Computed values

Calculations on Sn3S2Cl2 (R-3m) with r2SCAN+rVV10 yield a ρ of 4.41 g/cm^3, an energy relative to competing phases of 111 meV per atom and an E_coh per atom of 3.45 eV atom⁻¹.

With r²SCAN, we obtain for C2H (P-3m1) an atomic volume of 6 Å³/atom.